Computed values

HF-induced splitting of the Si–N bond in a water-solvated silicon nitride cluster (Si(NH2)2F-NHSiH3), 1 further explicit water, etchant at 1 mol/L, associative path by PBE0-D3(BJ)/SMD//B3LYP-D4 (remark: this method missed its lab check; the change with temperature is unreliable; probably overstates the barrier, as another protonated group would leave first; ωB97M-V's Si-N barriers are far below those from measured etch rates) => log10(k_Eyring/s⁻¹) per bond at 80 °C with 1 mol/L etchant 1.6
aqueous cleavage of the Si-Si bond of Si(BH3⁻)(SiH3)(OH)-SiH3 (a cluster model of silicon with boron) by water, in neat water with 3 additional explicit waters, direct route without adduct formation by LC-ωPBE-D3(BJ)/SMD//B3LYP-D4 (remark: this method missed its lab check; the change with temperature is unreliable) => lg(k/s⁻¹) per bond from Eyring theory in pure H2O at 80 °C -7.2, lg(k/s⁻¹) per bond from Eyring theory in pure H2O at 160 °C -4.9
Ga–As bond cleavage in Ga(OH)2(H2O)-AsH2 (a cluster model of GaAs) by OH⁻ in aqueous solution, 1 M etchant, +4 explicit H2O, hydrolytic cleavage by PBE0-D3(BJ)/SMD//B3LYP-D4 (remark: this method missed its lab check; the change with temperature is unreliable; rough, as its top isn't a saddle; the metal has fewer neighbors than in many solids, so may react far more easily than its film; the metal may hold too few waters; ωB97M-V's barriers on metals are below measured ones) => log10(k_Eyring/s⁻¹) per bond at 80 °C with 1 mol/L etchant 0.7
aqueous SiF3-GeH3 + F⁻ reaction (Si–Ge cleavage, SiGe cluster model), associative attack at 1 molar etchant, with 3 more water molecules included explicitly by DLPNO-CCSD(T)/CBS//B3LYP-D4 plus ωB97M-V/SMD solvation (remark: this method missed its lab check; the change with temperature is unreliable; ωB97M-V's barriers for Ge and SiGe are far above those from measured etch rates) => log10(k_Eyring/s⁻¹) per bond at 80 °C with 1 mol/L etchant 4.9
wet-etch reaction in which aqueous OH⁻ breaks the Si-Si bond of silicon modeled as a Si(SiH3)2(OH)-SiH3 cluster, 1 further explicit water, etchant at 1 mol/L, associative path by PBE0-D3(BJ)/SMD//B3LYP-D4 (remark: this method missed its lab check; the change with temperature is unreliable; with so few waters the separated reactants lie too high, so the etchant seems too reactive) => log10(k_Eyring/s⁻¹) per bond at 80 °C with 1 mol/L etchant 3.2
aqueous cleavage of the Si-Ge bond of Si(OSiH3)(GeH3)2-GeH3 (a cluster model of SiGe under its native oxide) by F⁻, associative attack at 1 molar etchant, with 3 more water molecules included explicitly by r²SCAN-D4/SMD//B3LYP-D4 (remark: this method missed its lab check; the change with temperature is unreliable; ωB97M-V's barriers for Ge and SiGe are far above those from measured etch rates) => log10(k_Eyring/s⁻¹) per bond at 80 °C with 1 mol/L etchant 1.6
the aqueous cleavage of the Si-N bond of Si(OH)3-NHBH2 (a cluster model of SiBN) by water (helped by H3PO4), 3 further explicit waters, etchant at 1 mol/L, direct path with no adduct by r²SCAN-D4/SMD//B3LYP-D4 (remark: this method missed its lab check; the change with temperature is unreliable; ωB97M-V's Si-N barriers are far below those from measured etch rates) => log10(k_Eyring/s⁻¹) per bond at 80 °C with 1 mol/L etchant -2.2, log10(k_Eyring/s⁻¹) per bond at 160 °C with 1 mol/L etchant -1.2
wet-chemical oxidation of SiGe by aqueous peracetic acid as modeled at the Ge-H bond of the GeH(SiH3)(OH)-H cluster, +3 explicit H2O, 1 M etchant, 1-step oxidation by LC-ωPBE-D3(BJ)/SMD//B3LYP-D4 (remark: this method missed its lab check; the change with temperature is unreliable; B3LYP-D4 and ωB97M-V disagree, so the saddle may be misplaced; ωB97M-V's barriers for Ge and SiGe are far above those from measured etch rates) => log10(k_Eyring/s⁻¹) per bond at 80 °C with 1 mol/L etchant -9.8
aqueous cleavage of the Si-O bond of SiH(OSiH3)2-OSiH3 (a cluster model of hydrogen silsesquioxane) by water (helped by H3PO4), associative attack at 1 molar etchant, with 3 more water molecules included explicitly by PBE0-D3(BJ)/SMD//B3LYP-D4 (remark: this method missed its lab check; the change with temperature is unreliable) => log10(k_Eyring/s⁻¹) per bond at 80 °C with 1 mol/L etchant 0.1, log10(k_Eyring/s⁻¹) per bond at 160 °C with 1 mol/L etchant 0.4
Si–O bond cleavage in the zirconium silicate cluster model Si(OH)3–OZr(OH)3 by F⁻ in aqueous solution, associative attack at 1 molar etchant, with 3 more water molecules included explicitly by r²SCAN-D4/SMD//B3LYP-D4 (remark: this method missed its lab check; the change with temperature is unreliable; the metal has fewer neighbors than in many solids, so may react far more easily than its film; the metal may hold too few waters; forms with a further bridge, which can be much lower, were left out) => log10(k_Eyring/s⁻¹) per bond at 80 °C with 1 mol/L etchant 2.0
aqueous cleavage of the Si-Ge bond of Si(OSiH3)3-GeH3 (a cluster model of SiGe under its native oxide) by water, associative mechanism, in pure water, 3 extra water molecules treated explicitly by PBE0-D3(BJ)/SMD//B3LYP-D4 (remark: this method missed its lab check; the change with temperature is unreliable; ωB97M-V's barriers for Ge and SiGe are far above those from measured etch rates) => lg(k/s⁻¹) per bond from Eyring theory in pure H2O at 80 °C -2.6, lg(k/s⁻¹) per bond from Eyring theory in pure H2O at 160 °C -1.3
H3PO4-mediated Ga–N bond scission in the GaN model cluster GaCl2(H2O)-NH2 in water, 3 additional explicit waters, etchant concentration 1 mol/L, via initial coordination of the entering group to the metal by LC-ωPBE-D3(BJ)/SMD//B3LYP-D4 (remark: this method missed its lab check; the change with temperature is unreliable; the metal has fewer neighbors than in many solids, so may react far more easily than its film; the metal may hold too few waters; ωB97M-V's barriers on metals are below measured ones) => log10(k_Eyring/s⁻¹) per bond at 80 °C with 1 mol/L etchant 2.7, log10(k_Eyring/s⁻¹) per bond at 160 °C with 1 mol/L etchant 2.6
Si-N bond breaking by H2O in the water-solvated Si(CH3)3-NHSiH3 cluster model of SiCN, in neat water with 3 additional explicit waters, direct route without adduct formation by LC-ωPBE-D3(BJ)/SMD//B3LYP-D4 (remark: this method missed its lab check; the change with temperature is unreliable; ωB97M-V's Si-N barriers are far below those from measured etch rates) => lg(k/s⁻¹) per bond from Eyring theory in pure H2O at 80 °C -6.4, lg(k/s⁻¹) per bond from Eyring theory in pure H2O at 160 °C -4.4
the aqueous oxidation of the Ge-Si bond of Ge(SiH3)(OH)2-SiH3 (a cluster model of SiGe) by H2O2 with H3O⁺, 3 further explicit waters, etchant at 1 mol/L, its parts already together, multistep oxidation by r²SCAN-D4/SMD//B3LYP-D4 (remark: this method missed its lab check; the change with temperature is unreliable; ωB97M-V's barriers for Ge and SiGe are far above those from measured etch rates) => log10 of the pseudo-first-order Eyring rate constant per bond in s⁻¹ at 80 °C and 1 mol/L preassociated etchant -0.6
aqueous Ti–N bond cleavage by H2O2 (O–O bond intact) in the Ti(OH)3-NHTi(OH)3 cluster model of an oxidized titanium nitride surface, 3 additional explicit waters, etchant concentration 1 mol/L, via initial coordination of the entering group to the metal by ωB97M-V/C-PCM//B3LYP-D4 (remark: this method missed its lab check; the change with temperature is unreliable; the metal has fewer neighbors than in many solids, so may react far more easily than its film; the metal may hold too few waters; ωB97M-V's barriers on metals are below measured ones; forms with a further bridge, which can be much lower, were left out) => log10(k_Eyring/s⁻¹) per bond at 80 °C with 1 mol/L etchant 4.5
the aqueous oxidation of the Si-Si bond of SiH(SiH3)2-SiH3 (a cluster model of silicon) by ClO⁻, 3 further explicit waters, etchant at 1 mol/L, one-step oxidation by r²SCAN-D4/SMD//B3LYP-D4 (remark: this method missed its lab check; the change with temperature is unreliable) => log10(k_Eyring/s⁻¹) per bond at 80 °C with 1 mol/L etchant 5.7